DFT results

[r2SCAN shifted to the HSE06 gap] Mg3CdO4 [Cmmm, no. 65]: long-wavelength limit of the optical refractive index n∞ = 1.83, ε_inf = 3.34, real refractive index (589 nm) = 1.86, long-wavelength refractive-index anisotropy = 0.023, birefringence value (Δn) at λ = 589 nm = 0.027, Abbe no. = 40
[r2SCAN meta-GGA] Sr5Rh14B10 [Fmmm, no. 69]: formation energy from the elements = -0.63 eV atom⁻¹